DFT results

According to HSE06 on r2SCAN geometries, a Zn atom (with a share of the trapped electrons; neighbours O at 2.05, 2.05 and 2.09 Å; nearest metal Ga at 2.54 Å; 2.11 Å from the defect) at an O vacancy holding one H (charge -1; as H on metal; the missing O was bonded to 2 Ga and 2 Zn; nearest metals Ga at 1.8 Å, Zn at 2.1 Å, Zn at 2.1 Å, Ga at 2.4 Å and Ga at 3.3 Å) in a-Ga-Zn-O (cation ratio Ga:Zn = 2:1) (remark: such values missed their lab check; a learned potential made the glass; metals trap two of the electrons; includes a lasting rearrangement of the glass) has a ⁶⁷Zn quadrupole coupling constant (C_Q) of -13.5 MHz and a η (EFG) of 0.46. At the HSE06 on r2SCAN geometries level, a Zn atom (bonded to 5 O; 3.18 Å from the defect) at an O vacancy (charge +2; the missing O was bonded to 3 In and 1 Zn; nearest metals Zn at 1.3 Å, In at 2.3 Å, In at 2.4 Å, In at 2.9 Å and Zn at 3.2 Å) in a-In-Zn-O (cation ratio In:Zn = 5:1) (remark: such values missed their lab check; a learned potential made the glass; includes a lasting rearrangement of the glass) shows a ⁶⁷Zn quadrupole coupling constant (C_Q) of 13.3 MHz. At the DFT (r2SCAN) level, a Zn atom (bonded to 3 O and 1 H; to 4 O without the defect; 1.74 Å from the defect) at interstitial H (charge -1; as H on metal; nearest metals Zn at 1.7 Å, Zn at 1.7 Å, Zn at 1.7 Å, Zn at 3.3 Å and Zn at 3.4 Å) in a-In-Zn-O (cation ratio In:Zn = 1:5) (remark: such values missed their lab check; a learned potential made the glass; usually not the lowest form at this charge) shows a ⁶⁷Zn quadrupole coupling constant (C_Q) of -19.4 MHz and a η (EFG) of 0.49. According to HSE06 on r2SCAN geometries, a Zn atom (bonded to 4 O; 3.02 Å from the defect) at an O vacancy holding one H (charge -1; as H on metal; the missing O was bonded to 4 In; nearest metals In at 1.5 Å, In at 2.1 Å, In at 2.2 Å, In at 2.5 Å and Zn at 3.7 Å) in a-InGaZnO (In:Ga:Zn = 5:1:6) (remark: such values missed their lab check; a learned potential made the glass; it may ionize in a larger cell; metals trap two of the electrons, and in HSE06 such forms are almost never as stable as charge +1) has a ⁶⁷Zn quadrupole coupling constant (C_Q) of 19.9 MHz.